DFT results

With HSE06, we obtain for Ga6HfY (P4/mmm, tetragonal) a formation energy of -0.50 eV/atom. Calculations on GeInPd5 (P4/mmm, tetragonal) with HSE06 (remark: doubtful: it includes the strain energy of another functional's geometry) yield a formation energy of -0.69 eV/atom. With PBEsol, we obtain for TaPtGa (F-43m) a formation energy of -0.58 eV/atom. Calculations on AlAuCuZr (F-43m, cubic) with HSE06 yield a formation energy of -0.48 eV/atom.